Calculated properties

Crystal, Space group, System, Functional, Average Li–N bond length over 4 bonds to the defect Li [angstrom]
wurtzite GaN, P63mc, "Ge on Ga's site next to Li on Ga's site, charge -1, Cs symmetry", PBEsol at r²SCAN's lattice, 2.032